Crystal, Space group, System, Theory, Néel temperature by the fit to orders [K]
orthorhombic Ta2EuO6, "Pnma, no. 62", transition: Néel, "r²SCAN fit to orders, Monte Carlo", 9.0
Ca2FeMo3O12, I41/a, transition: Néel, "r²SCAN+U fit to orders, Monte Carlo", 3.0